First-principles data

We ran r2SCAN+rVV10 on Ba5In2O2 in C2/m and found that its nearest neighbours (Ba–O) is 2.45 Å and its nearest neighbours (In–In) is 2.88 Å.
We ran r2SCAN meta-GGA on Rb2Ti6O13 in C2/m and found that its nearest neighbours (Ti–O) is 1.76 Å and its nearest neighbours (Rb–O) is 2.76 Å.